Calculated properties

Crystal, Case, Functional, Remark, Result
thermal ALD cycle CoH(PF3)4 / purge / CH3CH(CH3)OH / purge for Co on Co(0001), "doses: 10 Pa for 2 s then 100 Pa for 10 s, with 5 s purges", a mean-field microkinetic model on rev-vdW-DF2 (worse than guessing on published processes), "this model missed its lab check; may miss an oxide, with no Hubbard U; saturation is unsure, as dense layers rebuild the surface; no growth of Co, with solid C favoured; that may be false, as this functional puts deposition too far uphill; the precursor alone deposits more if its residues can form a compound; not yet steady", net number of Co atoms deposited per unit area per cycle at 400 °C 0.14 atoms/nm²
"thermal ALD, film: CoSi2, starting surface: CoSi2(111), Si-terminated, pulse sequence: CoH(PF3)4, SiH2Cl2", "doses: 10 Pa for 2 s then 100 Pa for 10 s, with 5 s purges", a mean-field microkinetic model on optB88-vdW//rev-vdW-DF2 (worse than guessing on published processes), "this model missed its lab check; growth from the precursor alone may be false; some by-products' volatility is assumed; unlimited, CVD-like growth from an endless supply of gas; the precursor alone deposits more if its residues can form a compound", net number of Co atoms deposited per unit area per cycle at 400 °C 1.2 atoms/nm²; net number of Si atoms deposited per unit area per cycle at 400 °C 2.4 atoms/nm²